DFT results

[r2SCAN-L] Ti4Co7Ge6 (Im-3m), Sb(Ge), with 16.7% antimony: D(E) averaged from about 0.4 eV below to about 0.4 eV above E_F = 0.901 states/eV per atom
[r²SCAN] face-centered cubic lanthanum: D(E) averaged from about 0.4 eV below to about 0.4 eV above E_F = 1.581 states/eV per atom, G_H = 11.82 GPa, polycrystalline Young's modulus (Hill) = 30.31 GPa, elastic stiffness constant C11 = 32.26 GPa, elastic stiffness constant C12 = 18.58 GPa, elastic stiffness constant C44 = 17.05 GPa [observed: C11 34.5 GPa (fcc, single crystal, 298 K, metastable fcc phase), C12 20.4 GPa (fcc, single crystal, 298 K, metastable fcc phase), C44 18 GPa (fcc, single crystal, 298 K, metastable fcc phase); La (P63/mmc): Young's modulus 37.9 GPa; La (dhcp, P63/mmc): shear modulus 14.9 GPa]